Calculated properties

At the r2SCAN+SOC level, Ti6ZrGe4 (R-3m) shows a density of states within about 0.4 eV of the Fermi level of 0.902 states/eV per atom.
At the r2SCAN+D3(BJ)-ATM level, Ga substituting for Zn (site 3 of 3) in Sr5Zn6 (C2/m) (1 in 18) shows a density of states within about 0.4 eV of the Fermi level of 0.775 states/eV per atom.
At the DFT (PBEsol) level, Mo2ReTi5 (Pmm2) shows a density of states within about 0.4 eV of the Fermi level of 1.374 states/eV per atom, a shear modulus (Hill average) of 49.33 GPa, a Young's modulus (Hill average) of 134.4 GPa, a highest zone-centre vibration of the computed cell of 273.6 cm⁻¹, an energy of mixing from Ti5Mo3 and Ti5Re3 in the Pmm2 structure of 1.064 meV/atom and a Poisson's ratio (Hill average) of 0.363.
At the DFT (PBEsol) level, a neutral La vacancy (site 2 of 5) in MgLa14Bi (P4/mmm) (32-atom cell) shows a density of states within about 0.4 eV of the Fermi level of 1.417 states/eV per atom.
At the DFT (PBEsol) level, C substituting for O in SrCu7O12 (Im-3) (1 in 24) shows a density of states within about 0.4 eV of the Fermi level of 0.592 states/eV per atom.
At the HSE12s level, GaPdNb6 (Pm-3) shows a density of states within about 0.4 eV of the Fermi level of 1.068 states/eV per atom.
At the DFT-LDA level, NiPt2Y3 (P2_1/m) shows a density of states within about 0.4 eV of the Fermi level of 0.651 states/eV per atom.
At the HSE06 hybrid DFT level, Mo-site vanadium in Al5Mo (R-3c) (1 out of 8) shows a density of states within about 0.4 eV of the Fermi level of 0.192 states/eV per atom.
At the TM level, Pt3Ag5 (P4/mmm) (remark: doubtful) shows a density of states within about 0.4 eV of the Fermi level of 0.729 states/eV per atom.
At the r2SCAN+D3(BJ) level, a neutral vacancy on the Pd sublattice in PdRhYCa (F-43m) (supercell of 32 atoms) shows a density of states within about 0.4 eV of the Fermi level of 0.431 states/eV per atom.
According to r2SCAN+rVV10, PtNb2Si2 (C2/m) (remark: doubtful: the average over energy may be far from the value at the Fermi level itself, and can even change the other way) has a density of states within about 0.4 eV of the Fermi level of 0.364 states/eV per atom.
According to optB86b-vdW, Cr4MoHf (F-43m) has a density of states within about 0.4 eV of the Fermi level of 1.117 states/eV per atom.
At the HSE06 hybrid DFT level, neutral Rh on the Cu site (4-fold site) in Cu3Rh3S8 (R-3m) (supercell of 28 atoms) shows a density of states within about 0.4 eV of the Fermi level of 0.376 states/eV per atom.
At the HSE06 hybrid DFT level, neutral Mn on the S site in MnZr6S2 (P31m) (supercell of 27 atoms) shows a density of states within about 0.4 eV of the Fermi level of 0.559 states/eV per atom, a spin polarisation near the Fermi level of -4.21 % and a largest spin moment on one atom of 4.125 μB.
According to HSE06 hybrid DFT, Si-site Ga in tetragonal YSi2 (1 out of 36) has a density of states within about 0.4 eV of the Fermi level of 0.346 states/eV per atom.
According to MS0, Zn3AuHf4 (Pmm2) has a density of states within about 0.4 eV of the Fermi level of 0.862 states/eV per atom.
According to r2SCAN meta-GGA, PbSn3Rh2 (Fmm2) has a density of states within about 0.4 eV of the Fermi level of 0.418 states/eV per atom and an energy of mixing from RhSn2 and RhPb2 in the I4/mcm structure of 15.68 meV/atom.
At the DFT (PBEsol) level, a neutral vacancy on the N sublattice in GaV3N (Cmcm) (supercell of 30 atoms) shows a density of states within about 0.4 eV of the Fermi level of 0.785 states/eV per atom.
At the optB88-vdW level, a neutral Al self-interstitial in AlSbSe4 (C2/m) (supercell of 36 atoms) shows a density of states within about 0.4 eV of the Fermi level of 0.225 states/eV per atom.
According to r2SCAN+SOC, AlAg2Te3 (Cc) has a density of states within about 0.4 eV of the Fermi level of 0.465 states/eV per atom.
According to DFT (PBEsol), C-site B (site 5 of 6) in NbTaHfC3 (P3m1) (1 out of 24) has a density of states within about 0.4 eV of the Fermi level of 0.385 states/eV per atom.
At the BEEF-vdW level, a neutral Ba-on-Au antisite in Ba5AuAg4 (P4/mmm) (40-atom cell) shows a density of states within about 0.4 eV of the Fermi level of 0.844 states/eV per atom.
According to TM, Be substituting for Co in L12 TaCo3 (Pm-3m) (16.7% Be) has a density of states within about 0.4 eV of the Fermi level of 0.525 states/eV per atom.
According to r2SCAN meta-GGA, Hf2Zr3TiIn2 (Fmmm) has a density of states within about 0.4 eV of the Fermi level of 0.931 states/eV per atom and an energy of mixing from HfTi2In and HfZr2In in the P4/mmm structure of 14.85 meV/atom.